When tetragonal Ca₂NbO₆Ti (P4/mmm) is calculated with RPBE (remark: doubtful: it includes the strain energy of another functional's geometry), the heat of formation is -2.9 eV/atom. We ran PET-OMAD-S+D3(BJ) (machine-learned potential) on a sheet of rhombohedral Sb₂Se₂Te (R3m) (1L nanosheet) and found that its heat of formation is -0.1 eV/atom. We ran DFT-r2SCAN on trigonal O₈SiSn₂Ti (P3m1) (remark: doubtful: it includes the strain energy of another functional's geometry) and found that its heat of formation is -2.2 eV/atom. When orthorhombic Ni₂Pd₃Si₃V (Amm2) is calculated with SCAN (remark: doubtful: it includes the strain energy of another functional's geometry), the heat of formation is -0.5 eV/atom. When tetragonal Co₃FeMnNi₃ (P4mm) is calculated with DFT-PBEsol, the heat of formation is 0.0 eV/atom. When rhombohedral Al₂GaIn₂P₅ (R3m) is calculated with DFT-r2SCAN, the heat of formation is -0.5 eV/atom. When orthorhombic AlAsTi (Fdd2) is calculated with DFT-PBE, the heat of formation is -0.6 eV/atom. When rhombohedral N₄NbTi₂Zr (R3m) is calculated with DFT-r2SCAN (remark: doubtful: it includes the strain energy of another functional's geometry), the heat of formation is -1.7 eV/atom. When LiNbO3-type LiO₃Ta is calculated with WC (remark: doubtful: it includes the strain energy of another functional's geometry), the heat of formation is -2.9 eV/atom. In the lab, it shows a formation enthalpy of -1419.2 kJ/mol, or -2.9418 eV/atom (hexagonal, 298 K). When hexagonal Pd₂Si (P6̄2m) is calculated with DFT-PBEsol, the heat of formation is -0.8 eV/atom. In experiments on it, the formation enthalpy is -240 kJ/mol (298 K). When trigonal CHf₃N₂ (P3̄m1) is calculated with DFT-PBE, the heat of formation is -1.6 eV/atom. We ran DFT (LDA) on L10 CoNi (P4/mmm) (remark: doubtful: it includes the strain energy of another functional's geometry) and found that its heat of formation is 0.0 eV/atom. When orthorhombic GaHf₂Si (Pmn2₁) is calculated with PET-OMat-S (machine-learned potential), the heat of formation is -0.7 eV/atom. When orthorhombic Ge₄SiSn (Imm2) is calculated with DFT-PBE (remark: doubtful: it includes the strain energy of another functional's geometry), the heat of formation is 0.1 eV/atom. We ran DFT-PBE on a sheet of rucklidgeite (Bi₂PbTe₄) (R3̄m) (1L nanosheet) (remark: doubtful: it includes the strain energy of another functional's geometry) and found that its heat of formation is -0.3 eV/atom. We ran MACE-MPA-0 (machine-learned potential) on B20 MnSi and found that its heat of formation is -0.5 eV/atom. Experiment gives it a formation enthalpy of -58.8 kJ/mol (298 K). We ran SevenNet-l3i5 (machine-learned potential) on ScInN2 (Pmm2) and found that its heat of formation is -0.8 eV/atom. When orthorhombic Ag₃Cu₂Mg₃ (C222) is calculated with DFT-r2SCAN (remark: doubtful: it includes the strain energy of another functional's geometry), the heat of formation is -0.1 eV/atom. We ran revTPSS on rhombohedral Ca₃O₈P₂ (R3̄m) (remark: doubtful: it includes the strain energy of another functional's geometry) and found that its heat of formation is -2.9 eV/atom. Experimentally, Ca3O8P2 (β (low-temperature form), R3c) has a formation enthalpy of -984.9 kcal/mol (298 K). We ran PET-OMAD-S (machine-learned potential) on WSnTe2Se2 (P-1) and found that its heat of formation is -0.1 eV/atom. When rhombohedral Pb₅SSe₂Te₂ (R3m) is calculated with vdW-DF-C09 (remark: doubtful: it includes the strain energy of another functional's geometry), the heat of formation is -0.5 eV/atom. We ran PBEsol+D3 on SnO2 (P3221) (remark: doubtful: it includes the strain energy of another functional's geometry) and found that its heat of formation is -1.4 eV/atom. Experiment gives SnO2 (tetragonal, P42/mnm) a formation enthalpy of -580.7 kJ/mol (298 K). When rhombohedral Al₂As₅Ga₂In (R3m) is calculated with DFT-PBEsol, the heat of formation is -0.3 eV/atom. When cubic PbSe₄Sn₃ (Pm3̄m) is calculated with AM05, the heat of formation is -0.4 eV/atom. When monoclinic In₂SSe (Pm) is calculated with PET-MAD-S 1.6+D3(BJ) (machine-learned potential), the heat of formation is -0.7 eV/atom. We ran DFT-PBEsol on Si4GeCSn2 (Cm) and found that its heat of formation is 0.3 eV/atom. When monoclinic SeSn₂Te (P2₁/m) is calculated with optB86b-vdW (remark: doubtful: it includes the strain energy of another functional's geometry), the heat of formation is -0.4 eV/atom. When monoclinic Ge₂O₆Ti (C2) is calculated with DFT-PBE, the heat of formation is -2.0 eV/atom. When monoclinic CGe₇Si₈ (Pm) is calculated with PET-MAD-S 1.6 (machine-learned potential), the heat of formation is 0.1 eV/atom. When monoclinic Mo₄S₇Se (Cm) is calculated with PET-MAD-S 1.6+D3(BJ) (machine-learned potential), the heat of formation is -1.0 eV/atom. When alpha-Br₃Ti is calculated with DFT (LDA), the heat of formation is -1.6 eV/atom. Experimentally, Br3Ti (R-3) has a formation enthalpy of -131.5 kcal/mol (BiI3 type, 298 K). We ran DFT-PBEsol on NiIrSi2 (Pmn21) and found that its heat of formation is -0.7 eV/atom.